{"compound": "CdAl2SeS3", "space_group": "R-3m", "method": "HSE06 hybrid DFT", "calculated energy gap [eV]": 2.9}
{"compound": "hexagonal La₂O₂S", "method": "PBE0", "E_g (PBE0) [eV]": 4.84}
{"compound": "Ni2P2O7", "space_group": "C2/m", "method": "r2SCAN meta-GGA", "largest atom-resolved magnetic moment [μ_B]": 1.69, "saturation magnetisation μ_0M_s [T]": 0.00, "energy advantage of parallel spin alignment over the best alternative arrangement [meV per magnetic atom]": -7}
{"compound": "orthorhombic FeRu₃Ir₄", "space_group": "Cmmm", "method": "DFT (PBE)", "magnetization M [μB/atom]": 0.0}
{"compound": "orthorhombic Fe₂NI", "space_group": "Pna2₁", "method": "r2SCAN+rVV10", "V/N [Å^3/atom]": 18}
{"compound": "monoclinic RuReO₄", "space_group": "Pc", "method": "r2SCAN meta-GGA", "V/N [Å^3/atom]": 11}
{"compound": "PaAl3", "space_group": "R-3m", "method": "r2SCAN meta-GGA", "mass density [g/cm^3]": 6.64, "ΔE vs. competing phases [meV atom⁻¹]": 6, "atomisation energy per atom [eV per atom]": 4.56, "density of states at the Fermi level [per eV per atom]": 1.05}
{"compound": "monoclinic Cs₂GeSe₃", "space_group": "C2/m", "method": "r2SCAN meta-GGA", "magnetization M [μB/atom]": 0.0}
{"compound": "monoclinic WSeBr₃", "space_group": "C2/m", "method": "HSE06 hybrid DFT", "calculated energy gap [eV]": 1.5}
{"compound": "TiIrSn", "space_group": "F-43m", "method": "r2SCAN meta-GGA", "ΔH_f [eV per atom]": -0.7}
{"compound": "Zr4MoCoSi2", "space_group": "I4/mcm", "method": "r2SCAN meta-GGA", "magnetization M [μB/atom]": 0.1}
{"compound": "hexagonal KCaLaH₆", "space_group": "P6̄", "method": "the RPA on formation and cohesion (on PBE's orbitals)", "formation energy from exact exchange plus RPA correlation (EXX+RPA) [eV per atom]": -0.53}
{"compound": "monoclinic Na₂NiN", "space_group": "P2/c", "method": "r2SCAN meta-GGA", "calculated energy gap [eV]": 0.2}
{"compound": "triclinic Fe₃TiO₆", "space_group": "P1", "method": "r2SCAN+U", "ΔH_f [eV per atom]": -2.1}
{"compound": "trigonal HfNbGaC", "space_group": "P3m1", "method": "r2SCAN meta-GGA", "mass density [g/cm^3]": 9.63, "ΔE vs. competing phases [meV atom⁻¹]": 83, "atomisation energy per atom [eV per atom]": 6.48, "density of states at the Fermi level [per eV per atom]": 0.36}
{"compound": "MgTe2", "space_group": "Pnnm", "method": "DFT (PBE)", "magnetization M [μB/atom]": 0.0}
{"compound": "ZnNiCr4S8", "space_group": "F-43m", "method": "r2SCAN meta-GGA", "ΔH_f [eV per atom]": -1.0}
{"compound": "rhombohedral Sr₃Cr₂O₈", "space_group": "R3̄m", "method": "DFT (PBE)", "ΔH_f [eV per atom]": -2.5}
{"compound": "hexagonal SrIr", "space_group": "P6₃/mmc", "method": "r2SCAN meta-GGA", "magnetization M [μB/atom]": 0.0}
{"compound": "trigonal NiTcO₃", "space_group": "P3̄1c", "system": "element: Tc", "method": "PBEsol+U+V (U and V by linear response)", "energy gap at the PBEsol+U+V level [eV]": 3.09}
{"compound": "rhombohedral Ba₃Sc₄O₉", "space_group": "R3̄m", "method": "DFT (PBE)", "magnetization M [μB/atom]": 0.0}
{"compound": "tetragonal BaAuGe₂Si", "space_group": "I4mm", "method": "r2SCAN meta-GGA", "ΔH_f [eV per atom]": -0.4}
{"compound": "tetragonal Ba₂CdH₆", "space_group": "I4/mmm", "method": "HSE06 hybrid DFT", "calculated energy gap [eV]": 2.2}
{"compound": "Na4Al3Ti3O12Cl", "space_group": "P63", "method": "r2SCAN meta-GGA", "magnetization M [μB/atom]": 0.0}